crystal; space group; system; theory; remark; result
Mo₄AuC₂As; P6̄m2, hexagonal; -; r2SCAN-L; -; electronic density of states near the Fermi level (within about 0.2 eV) 0.642 states/eV per atom
NbRhZn; I4mm; -; revTPSS; -; "electronic density of states near the Fermi level (within about 0.2 eV) 0.679 states/eV per atom; ⟨vF⟩ 2.845 10⁵ m/s"
PdAg; Pm-3m; -; sX-LDA; doubtful; electronic density of states near the Fermi level (within about 0.2 eV) 0.159 states/eV per atom
SrCu₂Ga₃; P6/mmm, hexagonal; at the lattice parameters of SrPd₂Ga₃; DFT-HSE06; -; electronic density of states near the Fermi level (within about 0.2 eV) 0.287 states/eV per atom
PdB; Cmcm, orthorhombic; -; r2SCAN+rVV10+SOC; -; "electronic density of states near the Fermi level (within about 0.2 eV) 0.335 states/eV per atom; ⟨vF⟩ 5.795 10⁵ m/s"
fluorite-type PtIn₂; -; -; DFT-HSE06; -; "electronic density of states near the Fermi level (within about 0.2 eV) 0.330 states/eV per atom; ⟨vF⟩ 13.23 10⁵ m/s"
NbPt₃; Pm3̄m, cubic; ε_biax = +0.5% in the (001) plane; DFT (LDA); -; "electronic density of states near the Fermi level (within about 0.2 eV) 1.377 states/eV per atom; ⟨vF⟩ 2.339 10⁵ m/s"
TiNb2Ga; P4/mmm; -; DFT-HSE06; -; electronic density of states near the Fermi level (within about 0.2 eV) 0.812 states/eV per atom